DFT results

- NO on Ir(111) with 7.8 preadsorbed Cl atoms per nm², slab cell with a surface area of 1.03 nm²: optB88-vdW//rev-vdW-DF2 (remark: the same calculation in rev-vdW-DF2 missed its lab check on clean surfaces; the layer rearranges into a higher form than its reference, and a lower one may exist; the search may have missed a lower arrangement of the layer) ΔE_ads (negative for stable adsorption) -1.91 eV, ΔE_ads relative to the clean surface (positive = weaker adsorption) 0.23 eV